Simulation summary

With r²SCAN+rVV10, we obtain for the etch step (*O)3SiF + HF(g) + NH3(g) → (*O)2SiF2 + *OH + NH3(g) (HF breaking the Si-O back bond, with NH3 as the proton's relay) on amorphous SiO2 with 1.4 free OH per nm² (at the Si that starts bonded to F at 1.58, O at 1.62, O at 1.64 and O at 1.66 Å, whose 1.66 Å bond breaks, 1.45 nm² cell) (remark: this method missed its lab check on barriers; a barrierless path may exist; a higher saddle may lie on the way; one patch of a glass that a learned potential made; one site of one small amorphous model; the saddle covers only a later part of the step; the surface is metastable, as it has a lower form) a barrier height above the first point on the reaction path of 0.02 eV and a transition-state energy relative to the separated reactants of -1.70 eV.

With PBE0-D3(BJ) on r²SCAN+rVV10 geometries, we obtain for the reaction Nb-O + NH3 → Nb-NH2 + H-O of one molecule with one Nb-O bond in vitreous Nb2O5 (attack on Nb bonded to 7 O, cleaving one typical 2.05 Å bond to O that bridges 2 Nb at 110°) (remark: barely checked against measurements; a learned potential made the glass; other bonds change too; probably about 0.2 eV too low, to judge by coupled cluster on molecules; the search is unsure in glasses with a metal; includes the molecule's move from another atom, where it may react more easily; the attacked bond doesn't fully break) an activation energy relative to the molecule's lowest-energy state next to the bond of 2.00 eV.

With HSE06-D3(BJ)//r²SCAN+rVV10, we obtain for the etch step (*Ge)2(*GeH)Ge(OH) + HCl(g) → (*Ge)2GeCl(OH) + *GeH2 (HCl breaking the Ge-Ge dimer bond) on OH/H-terminated Ge(100)-(2×1) (one of each per dimer, all OH on one side of the row) (at the Ge that loses its 2.51 Å bond, starting from O at 1.80 Å and Ge at 2.44, 2.45, 2.51 Å, 1.28 nm² surface cell) (remark: r2SCAN+rVV10 missed its lab check on barriers; a higher saddle may lie on the way; a lower path may exist; a proton is already shared or passed in the adsorbed state) an Ea (from the adsorbed state) of 1.76 eV.

Calculations on the reaction O-H* + ZrCp(NMe2)3 → O-Zr(C5H5)(NMe2)2* + HNMe2 (first ligand exchange) on hydroxylated β-Ga2O3(010), with 5.8 terminal OH and 5.8 bridging OH per nm² (1.37 nm² cell) with RPBE//r²SCAN+rVV10 (remark: r2SCAN+rVV10 missed its lab check on barriers; a barrierless path may exist; a lower path may exist) yield an Ea from the adsorbed state of 1.02 eV, a transition-state energy relative to the separated reactants of 1.46 eV and a reverse barrier from the adsorbed products of 0.52 eV.

With r²SCAN+rVV10, we obtain for the etch step *InF + HF(g) → *InF-F + H (on 1 P), where F is shared with In (HF splitting its H-F bond; once the site has reacted with 1 HF) on bare InP(110) (1.47 nm² cell) (remark: not checked against measurements; a barrierless path may exist; a higher saddle may lie on the way; a lower path may exist) an Ea from the adsorbed state of 0.72 eV, a transition-state energy relative to the separated reactants of -0.50 eV and a barrier for the reverse step, starting from an intermediate of 0.38 eV.

With RPBE//r²SCAN+rVV10, we obtain for the ligand transfer F* + Hhfac → hfac* + HF, which hands hfac to a top Li atom (originally bonded to 5 F) on (100) LiF surface (simulation cell with a 1.18 nm² cross-section parallel to the surface) (remark: r2SCAN+rVV10 missed its lab check on barriers; a lower path may exist; no saddle was found; the barrier may be largely the molecule's release from another site; the product has a lower form) an Ea from the adsorbed state of 1.06 eV.

Calculations on the reaction O-H* + O-Si(SiCl3)Cl2* → (O)2Si(SiCl3)Cl* + HCl (later ligand exchange; following O-H* + Si2Cl6 → O-Si(SiCl3)Cl2* + HCl; the grafted Si is bonded to one O and two OH of the surface; SiCl3 = trichlorosilyl) on (0001)-oriented α-Al2O3 with a hydroxylated surface, 15.3 bridge-bonded OH per nm² (cell cross-section 1.37 nm² parallel to the surface) with RPBE//r²SCAN+rVV10 (remark: r2SCAN+rVV10 missed its lab check on barriers; a lower path may exist; other bonds change too; the products lie above the transition state; the saddle covers only part of the step) yield an Ea,fwd, largest local-minimum-to-saddle rise of 0.37 eV.

With r²SCAN+rVV10, we obtain for the etch step F(g) → F (on the site's own Si), with the surface's Si-Si (the named bond) parted (the first reaction of F• near the Si-Si back bond of (*Si)2SiCl2; once the site has reacted with 1 Cl2) on Si(100)-(2×1) surface with every surface dimer terminated by one Cl per atom (simulation cell with a 1.18 nm² cross-section parallel to the surface) (remark: this method missed its lab check on barriers; another bond may react more easily; includes the strain of a crowded layer; no saddle was found; semilocal DFT tends to lower or remove radicals' barriers; the barrier from the intact adsorbed state is unknown) a forward activation energy, relative to the initial state (IS) of 0.00 eV.

Calculations on the etch step (*C)3Si• + NF3(g) → (*C)3SiF + NF2(g) (the dangling bond taking F from NF3) on 4H-SiC(0001) with a single hydrogen atom chemisorbed on each first-layer Si atom (computational cell spanning 0.98 nm² in the surface plane) with RPBE//r²SCAN+rVV10 (remark: r2SCAN+rVV10 missed its lab check on barriers; on the hexagonally stacked one of this polytype's two terraces; semilocal DFT tends to lower or remove radicals' barriers) yield an Ea (from the adsorbed state) of 0.08 eV, a transition-state energy relative to the separated reactants of 0.13 eV, a backward barrier from a reaction intermediate of 3.74 eV and an effective barrier (largest energy rise from an earlier to a later state along the pathway, including desorption) of 0.13 eV.

With rev-vdW-DF2//r²SCAN+rVV10, we obtain for the reaction OH* + H* → H2O(g) (recombinative desorption) at an adatom and the nearest rest atom (N-H and Ga-OH) on otherwise H-covered GaN(0001)-2×2 with N adatoms (1.05 nm² cell) (remark: r2SCAN+rVV10 missed its lab check on barriers; the saddle may be that of another motion) a barrier height of 2.45 eV.

Calculations on the reaction F* + H* → HF(g) (recombinative desorption) at the two atoms of one dimer (Ge-F and Ge-H) on otherwise Cl-terminated Si(001)-(2×1) (calculated in a cell of 2.36 square nanometers) with HSE06-D3(BJ)//r²SCAN+rVV10 with a ωB97M-V cluster correction (remark: r2SCAN+rVV10 missed its lab check on barriers) yield an activation energy Ea of 1.96 eV and a reverse barrier from the adsorbed products of 0.57 eV.

With r²SCAN+rVV10, we obtain for the reaction Al-O + NH3 → Al-NH2 + H-O of one molecule with one Al-O bond in vitreous LaAlO3 (one typical bond, r(Al–O) = 1.79 Å, CN(attacked Al) = 4 O, CN(leaving O) = 2 Al + 1 La, θ at O = 93°, 126° relative to the bond) (remark: barely checked against measurements; a learned potential made the glass; other bonds change too; probably about 0.2 eV too low, to judge by coupled cluster on molecules; the search is unsure in glasses with a metal; includes the molecule's move from another atom, where it may react more easily; the attacked bond doesn't fully break) an activation energy relative to the molecule's lowest-energy state next to the bond of 1.24 eV.